{"compound": "rutile GeO2", "space_group": "P42/mnm", "system": "-1% uniaxial strain along [110]", "method": "DFT-PBEsol", "energy relative to the unstrained cell [meV/atom]": 1.408, "uniaxial stress, positive in tension [GPa]": -4.318}
{"compound": "Si2CGe", "space_group": "P-4m2", "method": "DFT-PBEsol", "volume [Å³ per atom]": 15.0}